Simulation summary

With r2SCAN meta-GGA, we obtain for BaIn₂ (space group No. 74) an E_f of -0.65 eV per atom.
Calculations on TiPtRu₂Si₄ (space group No. 6) with r2SCAN meta-GGA yield an E_f of -0.62 eV per atom.
Calculations on Ta4Nb7 (space group P-1) with PET-MAD-S 1.6 (machine-learned potential) yield an E_f of 0.00 eV per atom.
With PET-OMAD-S (machine-learned potential), we obtain for Li₂BeSi (space group No. 216) an E_f of -0.17 eV per atom.
Calculations on In₃PAs₂ (space group No. 44) with r2SCAN meta-GGA yield an E_f of -0.38 eV per atom.
With r2SCAN meta-GGA, we obtain for TaCo (space group No. 129) an E_f of -0.09 eV per atom.
Calculations on Nb₃WCN₂ (space group No. 44) with DFT (PBEsol) yield an E_f of -0.83 eV per atom.
Calculations on CrRhPtPd (space group No. 99) with DFT (PBEsol) yield an E_f of -0.16 eV per atom.
With rev-vdW-DF2, we obtain for Nb2ReSe4Te2 (space group P3m1) an E_f of -0.51 eV per atom.
Calculations on YInCu₂Te₄ (space group No. 10) with DFT (PBEsol) yield an E_f of -0.47 eV per atom.
With mBEEF, we obtain for Cs₂BiF₆ (space group No. 225) an E_f of -2.59 eV per atom.
Calculations on Au2InSn4 (space group R-3m) with optB88-vdW (remark: doubtful: it includes the strain energy of another functional's geometry) yield an E_f of -0.07 eV per atom.